First-principles data

formula, space group, system, method, remark, result
"Si0.5Ge0.5(100) decorated with OH on each dimer's Si atom and H on its Ge atom, zigzag along the row", -, "band of the Mo-O stretch of O bonded to Mo and Si (mixed with the Si-O stretch of O bonded to Mo and Si; one mode per cell) at the reacting site after the step O-H* + MoO2Cl2 → O-MoO2Cl* + HCl, 1.2 nm² supercell", GGA-PBEsol, not checked against measurements; one random arrangement of the alloy; the product may have lower forms, absolute IR intensity A per cell (E-field perpendicular to the surface) 120 km/mol
gas-phase formation of Co(C2H5)Cl and Al(C2H5)2Cl from CoCl2 and Al(C2H5)3 via ligand exchange, -, -, CCSD(T)//ωB97X-D3(BJ), not checked against measurements, enthalpy of reaction at 298 K -12.0 kJ/mol
GaAlAs2 (P-4m2) with Te on 3.12% of the As sites (6.8×10²⁰ cm⁻³), -, "ordered alloy, periodic array of neutral dopants, at the undoped r2SCAN lattice, site symmetry mm2", r²SCAN, not checked against measurements, mean bond distance between the tellurium atom and its first neighbours 2.683 angstrom; shortest Te nearest-neighbor distance 2.666 angstrom; longest bond distance from Te to its first coordination shell 2.699 angstrom; Te off-centering distance 0.01 angstrom; mean undoped-host bond length at the substitution site 2.457 angstrom
"O-vacancy–2H complex near the Al2O3/In0.5Ga0.5As(001) interface, In0.5Ga0.5As cation-terminated", -, "0.1 Å into In0.5Ga0.5As from interface 1 (cation-terminated top (001) face of In0.5Ga0.5As, in contact with Al2O3)", HISS, one site in one model; the same calculation in HSE06 missed its lab check, (+2/0) charge transition level above the VBM of In0.5Ga0.5As 0.62 eV
initially bare Cu2O(111) surface at HCl coverage of 9.7 nm⁻², -, surface unit cell of 1.24 nm², r2SCAN+rVV10, "a rebuilt layer, which a real surface needn't reach; from a provisional projection", "initial-state average ICOHP of the back bonds to Cu left unbroken, for surface O that gains 1 added H neighbors -2.93 eV; final-state average ICOHP of the unbroken back bonds to Cu of surface O atoms having 1 added H neighbors -2.52 eV"
trigonal HfS2 (hafnium disulfide), #164, "1T polytype, uniaxial tension along [2-1-10], all other stress components relaxed", r2SCAN+rVV10, past the first instability in r2SCAN+rVV10, lateral strain normal to both the tensile axis and [01-10] at 25.6% elongation -12.9 %
H-decorated O vacancy near the interface of amorphous La2O3 on amorphous HfO2, -, "d_int = 0.5 Å (in a-HfO2, from interface #1)", r²SCAN, one site in one model; a metastable level in HSE06; the glass itself may hold the carrier; the same calculation in HSE06 missed its lab check, "Et − Ev (+1/0), a-La2O3 3.61 eV; Et − Ev (0/-1), a-La2O3 3.45 eV"
amorphous In-Ga oxide (In:Ga = 2:1), -, "In atom (bonded to 6 O at 2.12 to 2.63 Å), defect-free, quenched sample 3", HSE06 on r2SCAN geometries, "such values missed their lab check, which had only other elements; a learned potential made the glass", ¹¹⁵In quadrupole coupling C_Q (eQV_zz/h) -204 MHz
a single Ag adatom on Ru(0001) under 3% of biaxial tension, -, -, transition-state theory on RPBE with r2SCAN+rVV10's prefactor, "not checked against measurements; only a scale, as the barrier is under 3 kT", per-path rate constant for hopping in the lowest-barrier direction at 25 °C 1.2e+11 s⁻¹; per-path rate constant for hopping in the lowest-barrier direction at 100 °C 1.9e+11 s⁻¹; per-path rate constant for hopping in the lowest-barrier direction at 250 °C 3.2e+11 s⁻¹; per-path rate constant for hopping in the lowest-barrier direction at 400 °C 4.3e+11 s⁻¹
gas-phase formation of ReClF5 and SiH2ClF from ReF6 and SiH2Cl2 via ligand exchange, -, -, PBE0-D3(BJ)//ωB97X-D3(BJ), not checked against measurements; strong spin-orbit coupling is left out, enthalpy of reaction at 298 K -35.1 kJ/mol
β-Si3N4(0001) slab with 6.0 NH2 and 6.0 NH surface sites per nm², -, "reaction N-Zr(NH2)(NMe2)2* + NH3 → N-Zr(NH2)2(NMe2)* + HNMe2 (co-reactant's ligand exchange; following N-H* + Zr(NMe2)4 → N-Zr(NMe2)3* + HNMe2 and then N-Zr(NMe2)3* + NH3 → N-Zr(NH2)(NMe2)2* + HNMe2; the grafted Zr is bonded to one NH and one NH2 of the surface), 1.50 nm² surface cell", HSE06-D3(BJ)//r2SCAN+rVV10, -, E_LUMO of the reacted slab vs. vacuum (any gas-phase product removed) -0.87 eV
the reaction Al(hfac)(CH3)2* → Al(hfac)(CH3)* + CH3* on Rh(111), -, hfac: hexafluoroacetylacetonate, harmonic transition-state theory on RPBE//rev-vdW-DF2, "a bond is so stretched that an adsorbate may be little more than its pieces; the reactant is unbound in this method, so this means little", log₁₀ of the forward rate constant kf (s⁻¹) at 200 °C 12.4; log₁₀ of the forward rate constant kf (s⁻¹) at 300 °C 12.5; log₁₀ of the forward rate constant kf (s⁻¹) at 400 °C 12.6
aqueous cleavage of the Si-C bond of SiF3-CH2SiH3 (a cluster model of SiC or SiCO) by HF with H3O⁺, -, "extra explicit H2O: 3, etchant: 1 mol/L, preassociated, mechanism: associative", ωB97M-V/SMD//B3LYP-D4, this method missed its lab check, "reactant complex (RC) electronic energy relative to infinitely separated reactants -23.4 kJ/mol; electronic energy of the first saddle point (Si–F bond making with H transfer) relative to the separated-reactant asymptote -18.9 kJ/mol; electronic energy of the intermediate adduct with respect to the isolated reactants -29.4 kJ/mol; relative electronic energy of transition state 2 (Si-C scission and H transfer, separated reactants as zero) 90.8 kJ/mol; electronic energy of the post-reactive complex measured from the reactants at infinite separation -111.4 kJ/mol"
a shorted capacitor of wurtzite Al0.67Sc0.33N (0001) between W(110) electrodes, -, "8 cation planes thick, ordered alloy with zigzag chains of the rarer cation, bcc W strained to fit the film, abrupt single-domain model, with 1 N added for each outermost cation at its top interface", TASK on r2SCAN+rVV10 geometries, not checked against measurements; an electrode reconstructed, "up-minus-down polarization difference in n-type SBH, averaged over both electrodes -0.47 eV"
tetragonal Ru2Al3, #139, "Ta diffusion via vacancies, initial configuration Ta on Ru site plus V(Ru), ground-state pair has Ta shifted to the Al site", RPBE on r2SCAN geometries, not checked against measurements; the host rearranges differently round the pair and the lone vacancy, "vacancy–solute binding energy, positive for attraction 0.22 eV"
α-cristobalite SiO2(101) with 4.9 single silanols per nm², -, "band of the bend of OH bonded to Si (mixed with the Si-O stretch of OH bonded to Si; motion of the slab's own bonds; 5 modes per cell) at the reacting site after the step O-SiMe3* + BCl3 → O-BCl2* + SiMe3Cl (earlier: SiMe3(NMe2) binds at O-H and loses NMe2 as HNMe2), 1.6 nm² cell", r2SCAN+rVV10, the product may have lower forms, participation of the named motion in the band 52 %